Simulation summary

Task: estimate the r2SCAN+rVV10 result for Y-doped antipolar Pbca HfO2 (Y on 6.25% of cation sites, compensating vacancies on 1.56% of O sites) with the dopants filling adjacent cation planes normal to the polar-phase c axis one after another (Hf30Y2O63 periodic cell, no epitaxial constraint, relaxed lattice).
Answer: mean net Bader charge of Y 2.22 e, mean net Bader charge of Hf 2.73 e and mean net Bader charge of O -1.37 e